[r²SCAN on HSE06 geometries] diamond cubic Si (Fd-3m), substitutional Ti atom, q = -1, S = 1/2, near-D2d symmetry (remark: sensitive to the k-mesh): total net spin on silicon atoms = 0.41 electrons, total net spin on titanium atoms = 0.59 electrons